When Sc on Si's site next to vanadium (V, which isn't a vacancy) on Si's site in 4H-SiC in P63mc (4H polytype, charge -1, spin 1/2, on the quasi-cubic site of Si and the quasi-cubic site of Si, about C1 symmetry, nucleus: Si with 4 C at 1.83 to 1.90 Å, 3.15 Å from the atom with the most spin) is calculated with HSE06 (remark: the isotropic part lacks core polarization), the isotropic ²⁹Si hyperfine coupling a is -24.3 MHz and the axial ²⁹Si hyperfine coupling b (A∥ = a + 2b) is -1.34 MHz.
When acetylacetone (enol) adsorbed on a free monolayer of MoSe2 (molecular adsorption, coverage 0.66 nm⁻²) is calculated with rev-vdW-DF2//r2SCAN+rVV10 (remark: not checked against measurements), the adsorption energy (negative if bound) is -0.48 eV.
We ran RPBE//rev-vdW-DF2 on the transfer of one chlorine atom from AlCl3* to the surface, leaving AlCl2*, on Al/Sc-terminated Al3Sc(111) at an initial coverage of 16.4 Al* per nm² (supercell area of 1.16 nm²) (remark: the surface itself rearranges; further bonds break past the saddle) and found that its energy of the transition state relative to the gas-phase reactant is -0.57 eV and its energy of the transition state less that on the clean surface, both relative to the gas is 0.21 eV.
When the aqueous cleavage of the Si-Si bond of SiH(OH)-Si on an edge of a ten-atom cage cut from silicon and capped with H, as on a (100) face (a cluster model of silicon) by acid hydrolysis with H3O⁺ (3 further explicit waters, etchant at 1 mol/L, direct path with no adduct) is calculated with ωB97M-V/SMD//B3LYP-D4 (remark: this method missed its lab check; the change with temperature is unreliable; probably too high, as the hydronium must stay beside the bond), the Gibbs energy barrier at 80 °C (largest rise from the reactants or any minimum reached first) is 144.9 kJ/mol, the log10 of the Eyring rate per bond in s⁻¹ (80 °C, 1 mol/L of etchant) is -8.6, the Gibbs energy barrier at 160 °C (largest rise from the reactants or any minimum reached first) is 163.1 kJ/mol and the log10 of the Eyring rate per bond in s⁻¹ (160 °C, 1 mol/L of etchant) is -6.7.
We ran r2SCAN+rVV10 on the band of the symmetric Ru-C stretch of CH bonded to two C and Ru (mixed with the symmetric W-Ru stretch of Ru bonded to five C and four W; one mode per cell) at the reacting site after the step RuCp2 → Ru(C5H5)* + C5H5* on pristine W(110) slab (1.1 nm² surface cell) (remark: such values missed their lab check in r2SCAN+rVV10; the product may have lower forms) and found that its harmonic wavenumber is 314 cm-1 and its harmonic wavenumber with D in place of H is 308 cm-1.
We ran optB88-vdW//rev-vdW-DF2 on MoCl5 on N(CH3)2-precovered (3.2 nm⁻²) Si-terminated tetragonal MoSi2(112) (supercell area of 1.24 nm²) (remark: the same calculation in rev-vdW-DF2 missed its lab check on clean surfaces; an adsorbed state may be short-lived) and found that its change in adsorption energy from the clean surface (positive if weaker) is 0.88 eV.
When the reaction Al(SCH3)2* + F* + CH3SH(g) → Al(SCH3)3* + HF(g) at a top Al atom (originally bonded to 5 F) on (01-12) surface of α-AlF3 at its pentacoordinate site (1.92 nm² supercell) is calculated with ωB97M-V//r2SCAN+rVV10 (remark: not checked against measurements; a state may be metastable), the reaction energy of the ligand's uptake is 2.05 eV.
When an O vacancy near the interface of amorphous SiO2 on monolayer MoS2 (4.5 Å into the amorphous SiO2 from interface 1, total charge +1, reaction: Si-H-Si → Si-Si + H on a nearby anion) is calculated with r2SCAN+rVV10 (remark: one path at one site in one model; not checked against measurements), the forward barrier is 2.08 eV.
We ran rev-vdW-DF2//r2SCAN+rVV10 on the etch step (*O)Si(OH)3 + H2O(g) + H2O(g) → *OH + H2O(g) + Si(OH)4(g) (H2O breaking the last Si-O back bond, with a second H2O as the proton's relay; once the site has reacted with 1 H2O) on a-SiO2 surface, OH coverage 4.1 nm⁻² (initial Si site coordination: 4 O at 1.61/1.62/1.63/1.64 Å, A_cell = 1.45 nm²) (remark: not checked against measurements; one patch of a glass that a learned potential made; one site of one small amorphous model; the surface is metastable, as it has a lower form) and found that its co-adsorption energy of both molecules before reaction (negative if bound) is -1.28 eV, its reaction energy (from the separated reactants to the separated products) is 0.69 eV, its reaction energy (from the separated reactants to the separated products, at the best site found) is 0.61 eV, its reaction energy (from the separated reactants to the adsorbed products, before desorption) is -0.93 eV and its desorption energy of both gaseous products is 1.62 eV.
When the reaction of H2O2 with Si(OH)3(PH2) in water to give H2O and Si(OH)3(OPH2) (1 M undissociated species in pure water, implicit solvent only) is calculated with ωB97M-V/C-PCM//B3LYP-D4 (remark: checked against only a few measurements), the Gibbs energy of reaction at 25 °C is -409.7 kJ/mol.
We ran DD-PBE0 on HSE06 geometries on a substitutional beryllium impurity at the aluminum site in corundum (alumina) (charge +2, spin 3/2, about C3 symmetry, nucleus: O with 3 Al at 1.89 to 2.00 Å, with the most spin, mean of 3 alike) and found that its isotropic ¹⁷O hyperfine coupling a is -20.4 MHz, its axial ¹⁷O hyperfine coupling b (A∥ = a + 2b) is -41.6 MHz, its quadrupole coupling eQVzz/h of ¹⁷O is -13.2 MHz and its net spin on the atom (in its Voronoi cell) is 0.822 electrons.
When Mg on Si's site in Pd2Si in P-62m (the lowest of the inequivalent sites) is calculated with r2SCAN, the Bader charge of Mg is 1.59 e, the magnetic moment of Mg is 0 μB, the relaxation volume is 5.4 Å³, the shortest Mg-Pd distance is 2.55 Å and the shortest Mg-Si distance is 3.28 Å.